{"formula": "intermetallic CrNi14Cu", "sg": "P4/mmm", "case": "neutral V(Ni) defect (site 2 of 5), 32 atoms/cell", "xc": "r2SCAN", "electronic density of states near the Fermi level (within about 0.4 eV) [states/eV per atom]": 1.129, "spin polarization near the Fermi level [%]": -45.27, "total spin moment ms of the cell [μ_B]": 22.81, "maximum site-projected spin moment [μ_B]": 2.644}
{"formula": "intermetallic Ca3Ag2Ga", "sg": "P4/mmm", "xc": "PBEsol", "bulk modulus B0 [GPa]": 42}
{"formula": "intermetallic ScZn2", "sg": "P63/mmc", "case": "(10-10)-oriented surface, film thickness 9.0 Å", "xc": "HSE06", "remark": "doubtful: it includes the strain energy of another functional's geometry", "γ_surf [J/m2]": 1.28}
{"formula": "intermetallic Y3Sc2", "sg": "C2/c", "case": "(001)-oriented surface, film thickness 8.3 Å", "xc": "LDA", "electronic density of states near the Fermi level (within about 0.2 eV) [states/eV per atom]": 2.103}
{"formula": "GdRhSi (gadolinium rhodium silicide)", "sg": "Pnma", "xc": "HISS", "net magnetization [μ_B/atom]": 2.41}
{"formula": "ordered Cd0.75Hg0.25S", "sg": "Pmn21", "case": "(010)-oriented surface, film thickness 14.3 Å", "xc": "HSE06", "conduction band minimum below the vacuum level [eV]": 4.46}
{"formula": "BaNi4Au8", "sg": "I4/mmm", "case": "neutral O interstitial, 26-atom cell", "xc": "r2SCAN+rVV10", "electronic density of states near the Fermi level (within about 0.4 eV) [states/eV per atom]": 0.802}
{"formula": "Pt3NiCuAl3", "sg": "R3", "case": "neutral Pt-on-Ni antisite, 32-atom cell", "xc": "HSE06", "electronic density of states near the Fermi level (within about 0.4 eV) [states/eV per atom]": 0.332}
{"formula": "Al3B3N5P", "sg": "Cm", "case": "neutral Al(B) defect (next to 3 N), 36 atoms/cell", "xc": "HSE06+D3", "remark": "doubtful: the cells may differ in a second way, such as a distortion that only some of them made, so their differences needn't come from the stated change", "average outward relaxation of the first-neighbor shell around the defect [Å]": 0.329, "largest displacement magnitude among host-lattice atoms [Å]": 0.777}
{"formula": "LiLaGe2 (lithium lanthanum germanide)", "sg": "Pnma", "case": "Si(Ge) defect (4-fold site), 1/16 substitution", "xc": "PBEsol", "electronic density of states near the Fermi level (within about 0.4 eV) [states/eV per atom]": 0.291}
{"formula": "intermetallic SrPtGa3", "sg": "I4mm", "case": "Ag(Pt) defect, 1/5 substitution", "xc": "r2SCAN+SOC", "remark": "doubtful: it includes the strain energy of another functional's geometry", "ΔE_sub [eV]": 1.63}
{"formula": "ordered CaMg1.5Zn0.5", "sg": "R-3m", "case": "In(Zn) defect, 1/4 substitution", "xc": "PBEsol", "ΔE_sub [eV]": -0.66}
{"formula": "TaTiRu2", "sg": "P4/mmm", "xc": "r2SCAN", "cell volume per atom [A^3/atom]": 15.1}
{"formula": "LaYIn6", "sg": "P-6m2", "case": "neutral In vacancy (site 1 of 2), 24-atom cell", "xc": "r2SCAN", "average outward relaxation of the first-neighbor shell around the defect [Å]": -0.029, "largest displacement magnitude among host-lattice atoms [Å]": 0.107}
{"formula": "Rb2NiSb2 (rubidium nickel antimonide)", "sg": "Cmcm", "xc": "LDA", "remark": "doubtful: the gap is so narrow that the bands may be crossed or inverted", "theoretical smallest valence-to-conduction band gap at the same k-point [eV]": 0.053}
{"formula": "RhPt5In2", "sg": "Pbam", "case": "neutral Pt-on-Rh antisite, 32-atom cell, from the pure elements", "xc": "MS-PBEl", "remark": "doubtful: it includes the strain energy of another functional's geometry", "defect formation enthalpy ΔHf [eV]": -0.26}
{"formula": "intermetallic Ir2In5", "sg": "C2/c", "case": "(001)-oriented surface, film thickness 7.6 Å", "xc": "LDA", "work function Φ [eV]": 4.26}
{"formula": "TaNb14Sb (tantalum niobium antimonide)", "sg": "P4/mmm", "case": "neutral V(Nb) defect (site 5 of 5), relative to the pure elements, supercell of 32 atoms", "xc": "HSE06", "remark": "doubtful: it includes the strain energy of another functional's geometry", "defect formation enthalpy ΔHf [eV]": 2.94}
{"formula": "CrGe2LiO6", "sg": "C2/c", "case": "(001)-oriented surface, film thickness 10.2 Å", "xc": "r2SCAN", "IP [eV]": 6.16}
{"formula": "HfNbV2C4 (hafnium niobium vanadium carbide)", "sg": "R3m", "xc": "r2SCAN", "cell parameter a [Å]": 3.099, "c-axis lattice parameter [Å]": 59.95}
{"formula": "Ti5NbC2", "sg": "Pm", "xc": "r2SCAN", "cell volume per atom [A^3/atom]": 14.8}
{"formula": "Nb4WCr3N4 (niobium tungsten chromium nitride)", "sg": "P4mm", "case": "neutral V(Nb) defect (site 2 of 4), 48 atoms/cell", "xc": "r2SCAN+rVV10", "electronic density of states near the Fermi level (within about 0.4 eV) [states/eV per atom]": 0.383}
{"formula": "intermetallic NbNi", "sg": "P4/mmm", "case": "(110)-oriented surface, film thickness 9.6 Å", "xc": "PET-OMat-S (machine-learned potential)", "γ_surf [J/m2]": 2.15}
{"formula": "MnFe2Ni", "sg": "P3m1", "case": "(11-20) surface, 6.1 Å film", "xc": "MACE-MPA-0 (machine-learned potential)", "γ_surf [J/m2]": 2.46}